First-principles data

Within r2SCAN on HSE06 geometries, the Ge–Mg complex (GeGa–MgGa) in β-gallium oxide [C2/m] (charge +1, spin 1/2, on the Ga site with 4 O at a mean 1.84 Å and the Ga site with 6 O at a mean 2.00 Å, about C1 symmetry, nucleus: Ge with 4 O at 1.73 to 1.77 Å, part of the defect, 3.71 Å from the atom with the most spin) is found to have an e²qQ/h of ⁷³Ge of 25.4 MHz and a site spin magnetisation (Voronoi-cell integration) of 0.000 electrons.
The As–As complex (AsGe–AsGe) in rutile germanium dioxide [P4_2/mnm] (charge +1, spin 1/2, about C2v symmetry, nucleus: Ge with 6 O at 1.85 to 1.92 Å, 2.87 Å from the atom with the most spin) was studied in hybrid DFT (HSE06) (remark: this charge is never the stable one), where its e²qQ/h of ⁷³Ge equals 18.0 MHz, its asymmetry parameter η equals 0.83, its site spin magnetisation (Voronoi-cell integration) equals 0.007 electrons, its s-orbital spin population in the atom's PAW sphere equals 0.006 electrons, its integrated p spin density inside the atomic PAW sphere equals -0.001 electrons and its d-projected spin magnetization within the atom's PAW sphere equals 0.001 electrons.